Simulation summary

When the reaction Si(CH3)2(OC(CF3)(CHC(CF3)(O)))* → hfac* + Si(CH3)2* on Cu(111) (hfac: hexafluoroacetylacetonate) is calculated with rev-vdW-DF2, the r(Si···O) of the scissile bond in the transition structure is 2.68 angstrom, the magnitude of the imaginary frequency at the transition state in the rigid-slab approximation is 73 1/cm, the q_ads(TS), net Bader charge is -0.47 e and the ZPE correction to E_a,fwd is 0.00 eV.